Calculated properties

Calculations on an O atom (bonded to 1 In and 2 Ga; 3.27 Å from the defect) at an O vacancy (charge 0; the missing O was bonded to 1 In, 1 Ga and 2 Zn; nearest metals Zn at 1.7 Å, Ga at 1.8 Å, Zn at 2.3 Å, In at 2.4 Å and Zn at 2.9 Å) in InGaZnO4 (amorphous, quench rate = 3 K/ps) with LAK on r2SCAN geometries (remark: such values missed their lab check; a learned potential made the glass) yield a quadrupole coupling C_Q of ¹⁷O of 3.82 MHz.